First-principles data

At the r2SCAN+D3(BJ) level, Zr₃S₄Te₂ (P3m1) (at 6 gigapascals) shows a lattice parameter a of 3.657 Å, a cell parameter along the c axis of 17.37 Å, a volumetric mass density of 5.425 g/cm^3, a mean NN distance of 2.600 Å, a shortest center-to-vertex distance in the S coordination polyhedron of 2.504 Å and a d_max from S to its first coordination shell of 2.553 Å.
According to r2SCAN meta-GGA, Y₃Co₂Sn₃ (C2/m) (under biaxial strain of -1.5% in the (001) plane) has a lattice parameter a of 16.23 Å, a length of lattice vector b of 4.289 Å, a cell parameter along the c axis of 5.095 Å, a volumetric mass density of 7.038 g/cm^3, a mean NN distance of 2.713 Å and a shortest center-to-vertex distance in the Sn coordination polyhedron of 2.483 Å.
At the HSE06 hybrid DFT level, Pb₆Cd₄Se₄TeS₅ (Pm) (uniaxially strained by -1.5% along [100]) shows a lattice parameter a of 7.193 Å, a length of lattice vector b of 4.183 Å, a cell parameter along the c axis of 17.28 Å, a volumetric mass density of 7.409 g/cm^3, a mean NN distance of 2.877 Å and a shortest center-to-vertex distance in the Cd coordination polyhedron of 2.664 Å.
According to r2SCAN meta-GGA, La4IrSeS2 (P2/m) (+2.4% uniaxial strain along [001]) has a lattice parameter a of 7.351 Å, a length of lattice vector b of 4.151 Å, a cell parameter along the c axis of 7.653 Å, a volumetric mass density of 6.771 g/cm^3, a mean NN distance of 2.925 Å and a shortest center-to-vertex distance in the La coordination polyhedron of 2.844 Å.
According to r2SCAN meta-GGA, Ti₄CuAl (P4/mmm) (under biaxial strain of +1.5% in the (110) plane) has a lattice parameter a of 2.918 Å, a cell parameter along the c axis of 11.40 Å, a volumetric mass density of 4.828 g/cm^3, a mean NN distance of 2.756 Å, a shortest center-to-vertex distance in the Al coordination polyhedron of 2.837 Å and a d_max from Al to its first coordination shell of 2.918 Å.
At the HSE06 hybrid DFT level, CsOsBr6 (R-3m) (at 1 GPa) shows a lattice parameter a of 7.139 Å, a cell parameter along the c axis of 19.29 Å, a volumetric mass density of 4.696 g/cm^3, a mean NN distance of 2.644 Å, a shortest center-to-vertex distance in the Cs coordination polyhedron of 3.999 Å and a d_max from Cs to its first coordination shell of 3.999 Å.
According to HSE06 hybrid DFT, Sc4TeSe5 (C2) (+2.4% uniaxial strain along [100]) has a lattice parameter a of 12.14 Å, a length of lattice vector b of 6.788 Å, a cell parameter along the c axis of 7.488 Å, a volumetric mass density of 4.580 g/cm^3, a mean NN distance of 2.697 Å and a shortest center-to-vertex distance in the Te coordination polyhedron of 2.861 Å.
According to DFT (PBEsol), Yb₂Eu₂Bi₂O (I4/mmm) (under biaxial strain of +1.5% in the (001) plane) has a lattice parameter a of 4.731 Å, a cell parameter along the c axis of 16.39 Å, a volumetric mass density of 9.815 g/cm^3, a mean NN distance of 2.699 Å, a shortest center-to-vertex distance in the Bi coordination polyhedron of 3.258 Å and a d_max from Bi to its first coordination shell of 3.369 Å.
At the r2SCAN meta-GGA level, NbMoN2 (R-3m) (at 3 GPa) shows a lattice parameter a of 3.128 Å, a cell parameter along the c axis of 14.65 Å, a volumetric mass density of 8.701 g/cm^3, a mean NN distance of 2.178 Å, a shortest center-to-vertex distance in the Mo coordination polyhedron of 2.183 Å and a d_max from Mo to its first coordination shell of 2.183 Å.
At the r2SCAN meta-GGA level, Sn₃Si₂GeN₈ (Cm) (at 2.5 gigapascals) shows a lattice parameter a of 10.33 Å, a length of lattice vector b of 6.036 Å, a cell parameter along the c axis of 5.968 Å, a volumetric mass density of 6.518 g/cm^3, a mean NN distance of 1.905 Å and a shortest center-to-vertex distance in the Ge coordination polyhedron of 1.918 Å.
According to r2SCAN meta-GGA, Ge₄SiC (P3m1) has a lattice parameter a of 3.722 Å, a cell parameter along the c axis of 9.255 Å, a volumetric mass density of 4.944 g/cm^3, a mean NN distance of 2.215 Å, a shortest center-to-vertex distance in the Ge coordination polyhedron of 2.008 Å and a d_max from Ge to its first coordination shell of 2.418 Å.
According to r2SCAN meta-GGA, MgZnAl4O8 (F-43m) (at 8 GPa) has a lattice parameter a of 7.984 Å, a volumetric mass density of 4.249 g/cm^3, a mean NN distance of 1.896 Å and an avg. NN distance at the Mg site (4 neighbors) of 1.912 Å.
At the HSE06+D3 level, C₄F₆ (R3̄m) (at 3 gigapascals) shows a lattice parameter a of 7.213 Å, a cell parameter along the c axis of 7.684 Å, a volumetric mass density of 2.332 g/cm^3, a mean NN distance of 1.309 Å, a shortest center-to-vertex distance in the C coordination polyhedron of 1.188 Å and a d_max from C to its first coordination shell of 1.450 Å.
According to DFT (PBEsol), HoSH (P6̄m2) has a lattice parameter a of 3.678 Å, a cell parameter along the c axis of 3.649 Å, a volumetric mass density of 7.692 g/cm^3 and a mean NN distance of 2.349 Å.
According to r2SCAN meta-GGA, FeIr₆Cu (P4/mmm) (uniaxially strained by -2.4% along [110]) has a lattice parameter a of 3.766 Å, a cell parameter along the c axis of 7.695 Å, a volumetric mass density of 19.37 g/cm^3, a mean NN distance of 2.630 Å, a shortest center-to-vertex distance in the Ir coordination polyhedron of 2.630 Å and a d_max from Ir to its first coordination shell of 2.703 Å.
According to rVV10, α-O (under biaxial strain of -3% in the (100) plane) has a lattice parameter a of 5.869 Å, a length of lattice vector b of 3.251 Å, a cell parameter along the c axis of 4.112 Å, a volumetric mass density of 1.585 g/cm^3, a mean NN distance of 1.228 Å and a shortest center-to-vertex distance in the O coordination polyhedron of 1.228 Å. When unstrained O2 (α, C2/m) is measured, the density is 1.53 g/cm³ (crystallographic).